[RPBE on r2SCAN geometries] niobium(III) nitride (P-6m2, no. 187), vacancy-assisted Pt migration, on N's site, paired with a vacancy of N (remark: the same calculation in r2SCAN missed its lab check): activation energy of diffusion at a fixed vacancy concentration = 2.54 eV
[optB86b-vdW on r2SCAN geometries] intermetallic RuTi (Pm-3m, no. 221), vacancy-assisted Ni migration, on Ru's site, paired with a vacancy of Ru (remark: the same calculation in r2SCAN missed its lab check; an upper bound): activation energy of diffusion at a fixed vacancy concentration = 3.77 eV
[r2SCAN] tungsten hemicarbide (P-31m, no. 162), vacancy-assisted Ta migration, on W's site, paired with a vacancy of W (remark: this method missed its lab check): activation energy of diffusion at a fixed vacancy concentration = 3.02 eV
[RPBE on r2SCAN geometries] HfC (Fm-3m), Ca migration by the vacancy mechanism, on Hf's site, paired with a vacancy of Hf (remark: the same calculation in r2SCAN missed its lab check; an upper bound; a lower path may be missing): activation energy of diffusion at a fixed vacancy concentration = 3.42 eV
[PBEsol on r2SCAN geometries] titanium aluminum carbide (Ti2AlC) (P63/mmc, no. 194), vacancy-assisted Hf migration, on Al's site, paired with a vacancy of Al (remark: the same calculation in r2SCAN missed its lab check; an upper bound): activation energy of diffusion at a fixed vacancy concentration = 0.97 eV
[optB86b-vdW on r2SCAN geometries] niobium nitride (Nb4N3) (I4/mmm, no. 139), vacancy-assisted Ti migration, on Nb's site, paired with a vacancy of Nb (remark: the same calculation in r2SCAN missed its lab check): activation energy of diffusion at a fixed vacancy concentration = 3.53 eV
[optB86b-vdW on r2SCAN geometries] rhodium aluminide (Pm-3m, no. 221), vacancy-assisted Mg migration, on Rh's site, paired with a vacancy of Rh (remark: the same calculation in r2SCAN missed its lab check; an upper bound): activation energy of diffusion at a fixed vacancy concentration = 3.31 eV
[optB86b-vdW on r2SCAN geometries] dinickel silicide (Pnma, no. 62), vacancy-assisted Re migration, on Ni's site, paired with a vacancy of Ni, axes b < a < c (remark: the same calculation in r2SCAN missed its lab check): activation energy of diffusion at a fixed vacancy concentration = 1.63 eV